{"compound": "β-MoTe₂(001)/CrB-type NiB(010)", "method": "r²SCAN+rVV10", "work of interfacial separation [J/m^2]": 0.74, "minimum atom–atom distance between film and substrate [angstrom]": 2.52, "work function difference (film minus the substrate) [eV]": -0.46}